Calculated properties

According to r2SCAN+rVV10, the reaction C3H9Si* + NH3 → C3H11NSi + H* at a full inhibitor layer of (dimethylamino)trimethylsilane (bound by SiMe3(NMe2) + H* → SiC3H9* + C2H7N; 2.8 per nm²) on amorphous SiO2 with 4.1 OH per nm² (1.45 nm² cell) (remark: one patch of a glass that a learned potential made; the slab has a lower form) has a Bader charge of the reacting O atom at the transition state of -1.61 e, a Bader charge of the reacting Si atom at the transition state of 3.00 e, a Bader charge of the reacting N atom at the transition state of -1.29 e and a Bader charge of the reacting H atom at the transition state of 0.44 e.
At the r2SCAN+rVV10 level, the reaction O-H* + Hf(NEtMe)4 → O-Hf(NEtMe)3* + HNEtMe (Hf(NEtMe)4 = tetrakis(ethylmethylamido)hafnium) at a full inhibitor layer of aniline (bound by aniline + OH* → C6H6N* + H2O; 4.2 per nm²), less one molecule per cell, on a-HfO2 (6.7 OH/nm²) (1.19 nm² cell) (remark: a surface atom is drawn up, over an unknown barrier; an unconfirmed saddle; one patch of a glass that a learned potential made) shows a Bader charge of the reacting O atom at the transition state of -1.24 e, a Bader charge of the reacting H atom at the transition state of 0.55 e, a Bader charge of the reacting Hf atom at the transition state of 2.40 e and a Bader charge of the reacting N atom at the transition state of -1.24 e.
At the r2SCAN+rVV10 level, the reaction O-H* + MoO2Cl2 → O-MoO2Cl* + HCl at a full inhibitor layer of methanesulfonic acid (bound by MeSO3H + OH* → CH3SO3* + H2O; 3.6 per nm²) on a-Al2O3 (7.2 OH/nm²) (1.11 nm² cell) (remark: one patch of a glass that a learned potential made; the slab has a lower form) shows a Bader charge of the reacting O atom at the transition state of -1.48 e, a Bader charge of the reacting H atom at the transition state of 0.48 e, a Bader charge of the reacting Mo atom at the transition state of 2.62 e and a Bader charge of the reacting Cl atom at the transition state of -0.50 e.